Formula & Symmetry & Case & Functional & Remark & Result \\
\hline
4H-CSi & - & arsenic on the silicon site complexed with an oxygen interstitial, 4H polytype, charge +1, on the Si site with 4 C at 1.88 to 1.89 Å and the C site with 4 Si at 1.88 to 1.90 Å, atom: C with 1 O at 1.38 Å, 2 Si at 1.85 to 1.89 Å and 1 As at 1.89 Å, 1.4 Å from the defect & DFT (r2SCAN) & - & net Bader charge on C in the ground state -1.00 e; C Bader charge variation ΔQ with respect to the perfect lattice 1.73 e \\
gas-phase ligand exchange Ir(C2H4)2Cp + AlH3 → IrH(C2H4)2 + AlH2Cp & - & - & r²SCAN-D4//ωB97X-D3(BJ) & not checked against measurements; one step's saddle wasn't found in DFT & H(TS) − ΣH(isolated starting reactants) at 298 K for step 1 of 2 on the singlet path 17.9 kJ/mol \\
one H2 molecule on free-standing graphene with a divacancy & - & permeation TS & r²SCAN+rVV10 & the molecule can also react with the sheet & highest harmonic vibrational frequency of the guest (sheet fixed) 4678 1/cm; 2nd highest guest harmonic frequency in the rigid-sheet approximation 1856 1/cm; 3rd highest harmonic wavenumber of the guest with the sheet frozen 1162 1/cm; 4th highest harmonic vibrational frequency of the guest with the sheet fixed 1066 1/cm; 5th highest harmonic vibrational frequency of the guest with the sheet fixed 855 1/cm; ν‡ along the reaction coordinate (sheet held fixed) 1002 1/cm \\
alpha-quartz O₂Si & - & carbon on the oxygen site complexed with tin on the silicon site, charge +1, spin 1/2, about C1 symmetry, nucleus: O with 1 Si at 1.61 Å and 1 Sn at 1.97 Å, 2.83 Å from the atom with the most spin & hybrid DFT (HSE06) & this charge is never the stable one & a_iso(¹⁷O) -10.2 MHz; ¹⁷O dipolar hyperfine coupling T (A∥ = a_iso + 2T) -0.58 MHz; oxygen-17 quadrupole coupling constant (QCC) -3.64 MHz; EFG asymmetry parameter η 0.48; net spin within the atom's Voronoi cell 0.009 electrons; s contribution to the site's PAW-sphere spin magnetisation 0.001 electrons \\
beta′-AgZn & Pm-3m & - & hybrid DFT (HSE06) & not checked against measurements & areal ballistic conductance for transport normal to the (001) plane 0.914 ×10¹⁵ S/m²; areal ballistic conductance for transport normal to the (110) plane 0.895 ×10¹⁵ S/m²; areal ballistic conductance for transport normal to the (111) plane 0.950 ×10¹⁵ S/m²; mean ballistic G/A, averaged over all planes 0.917 ×10¹⁵ S/m² \\
the aqueous cleavage of the Si-N bond of Si(NH2)3-N(SiH3)2 (a cluster model of silicon nitride) by water (helped by F⁻) & - & 3 further explicit waters, etchant at 1 mol/L, associative path & PBE0-D3(BJ)/SMD//B3LYP-D4 & this method missed its lab check; ωB97M-V's Si-N barriers are far below those from measured etch rates & free energy of activation ΔG_act (25 °C, max. rise from reactants or any prior minimum) 84.6 kJ/mol; log10 of the Eyring rate constant per bond (s⁻¹) at 25 °C and 1 M etchant -2.0 \\
dissociation of adsorbed SiBr₃I into adsorbed SiBr₃ and adsorbed I on the Si-terminated (021) surface of C49-TiSi₂ (indexed with a < c < b) & - & - & RPBE//rev-vdW-DF2 & the reactant is unbound in this method, so this means little & forward barrier E_a,fwd, referenced to the adsorbed reactant 0.07 eV \\
perovskite SrTiO3 with 1 La for Sr and 1 Sc for Ti in 8 formula units & - & one quasi-random cell, stress-free, space group R3, pseudocubic axes a ≤ b ≤ c & DFT-LDA & the same calculation in r2SCAN+rVV10 missed its lab check; the cell is polar, so this may be a frozen ferroelectric's response; its symmetry isn't settled; omits the quantum motion that keeps real SrTiO3 non-polar & soft phonon frequency for polarization along a 132 1/cm; soft TO mode frequency for E ∥ b 132 1/cm; soft-mode wavenumber along c 132 1/cm; relative contribution of the soft mode to the lattice dielectric constant along a 0.30; fractional soft-mode contribution to ε_ion along b 0.30; soft-mode fraction of the ionic dielectric tensor component ε_ion,cc 0.30 \\
Ti-doped t-HfO₂ (P42/nmc, 6.25% Ti on cation sites) & - & zero pressure, one Hf₃₀Ti₂O₆₄ SQS & DFT (PBEsol) & not checked against measurements; the tetragonal cell is distorted, and is tetragonal only on average & calculated band gap E_g (counting any defect levels) 3.42 eV \\
zinc blende Ga0.75Sc0.25N with In on 4.17% of the cation sites & - & stress-free, one quasi-random Ga34Sc12In2N48 cell & DFT-LDA & not checked against measurements & lattice parameter a 4.563 Å \\
third transition state in the aqueous cleavage of the Ge-Sn bond of Ge(OH)3-SnH3 (a cluster model of GeSn) by water & - & 3 further explicit waters, in pure water, associative path; at this point: H transfer & B3LYP-D4/C-PCM & - & distance between the central Ge and the leaving Sn 4.294 Å; imag. freq. (abs. value) 1281 1/cm \\
gaseous HCOOMe & - & name: methyl formate & PBE0-D3(BJ)//ωB97X-D3(BJ) & - & VIE 10.92 eV; adiabatic ionization potential 10.56 eV \\